Simulation summary

| Crystal | Space group | System | Functional | Remark | Result | experiment |
|---|---|---|---|---|---|---|
| In1 Mg1 Sc1 | P6_3/mmc, hexagonal | - | r²SCAN | - | B0 62 GPa | - |
| O16 Sr1 Ta6 | Cm, monoclinic | gap: own, wavelength: 589, thickness: 500 | r2SCAN with independent particles and r2SCANh's gap, at 589 nm | - | refractive index n at 589 nm (below the direct band gap) 2.20; refractive-index anisotropy Δn at 589 nm (when below the direct energy gap) 0.235 | - |
| Hg1 Ho2 | Pnma, orthorhombic | - | rev-vdW-DF2 | - | atomic volume 26 Å^3/atom | - |
| Dy1 Sn1 Zr1 | I4/mmm, tetragonal | - | r²SCAN | - | E_f -0.7 eV atom⁻¹ | - |
| beta-Mg3As2 | P-3m1 | - | r2SCANh | - | net magnetization 0.0 μ_B/atom | - |
| Ag6 O8 Te1 | R-3, rhombohedral | - | r2SCAN+rVV10 | - | E_f -0.4 eV atom⁻¹ | - |
| Ga1 In1 S2 Se1 | Cmc2_1, orthorhombic | - | r²SCAN | - | r2SCAN electronic dielectric constant 6.45 | - |
| ordered SiSe0.75S0.25 | Pmn2_1, orthorhombic | - | the Bethe-Salpeter equation for an X-ray absorption spectrum (on r2SCAN's bands) | - | BSE absorption cross-section at the first S K-edge peak 0.35 Mb | - |
| V | Im-3m | (211) surface | r²SCAN | - | specific surface energy 3.0 J m⁻² | V (bcc, Im-3m): mean surface energy 2.5 J/m² |
| C2 Ni1 Y1 | Amm2, orthorhombic | - | r2SCAN, for the best-conducting or the mean polarisation | above a zero of ε1 at 1.35 eV that is too damped to count | lowest plasmon energy for the most conductive or the average polarisation 15.72 eV | - |
| Hf2NbC3 | Immm | (001) surface | r²SCAN | - | electron work function 3.6 eV | - |
| Al4 O11 Sc4 | P1, triclinic | - | perturbation theory (r2SCAN) | - | ε∞ used in AMSET 5.1 | - |
| Y2Mg3Zn3 | R3m | (0001) surface | r²SCAN | - | specific surface energy 1.1 J m⁻² | - |
| Se1 Si2 | Ama2, orthorhombic | - | r²SCAN | - | net magnetization 0.0 μ_B/atom | - |
| V3Co | Pm-3n | (321) surface, no spin | r²SCAN | - | electron work function 4.0 eV | - |
| pyrochlore Tb2Ti2O7 | - | - | r²SCAN | - | E_f -3.7 eV atom⁻¹ | - |
| Ag1 Ba1 Lu1 Se3 | Cmcm, orthorhombic | - | a photodiode's simulation (drift-diffusion, with HSE06's gap and carriers and r2SCAN+rVV10's spectrum) | for evenly absorbed light, since the calculation absorbs none | photodiode cut-off frequency 2.98 GHz; saturation current density J_sat 891.0 A/cm² | - |
| D023-ZrGa3 | I4/mmm | - | r2SCAN, Reuss's bound at 300 K | - | r2SCAN-calculated K_Reuss at 300 K 101.4 GPa | - |
| rhombohedral LaAlO3 | R-3c, rhombohedral | - | DD-r2SCANH with spin-orbit coupling | - | calculated E_gap 6.4 eV | band gap 5.6 eV (perovskite) |
| Al2 Ir1 Si2 | C2/m, monoclinic | - | r²SCAN | - | shear modulus μ 67 GPa; Young's modulus 175 GPa | - |
| (1 1 0)-oriented Ru3 Ti5 surface | P4/mmm, tetragonal | - | r²SCAN | - | specific surface energy 2.4 J m⁻² | - |
| Be2 Ga1 Ti2 | Cmmm, orthorhombic | - | r²SCAN | - | net magnetization 0.0 μ_B/atom | - |
| (2 1 0)-oriented Ge1 Mg6 O8 surface | Fm-3m, cubic | - | r²SCAN | - | specific surface energy 1.7 J m⁻² | - |
| GaAlAsP | R3m | - | r²SCAN | - | E_f -0.6 eV atom⁻¹ | - |